r2SCAN run on In on Si's site near the interface of amorphous SiO2 on amorphous InGaZnO4, 5.8 Å into the amorphous SiO2 from interface 2, at a site bonded to 4 O (remark: one site in one model; involves a charge at which the stack's own anions bond to each other; not converged with the cell's size; the same calculation in HSE06 missed its lab check) finished: +2/+1 CTL referenced to the VBM of amorphous InGaZnO4 = 0.43 eV, +1/-1 CTL referenced to the VBM of amorphous InGaZnO4 = 0.63 eV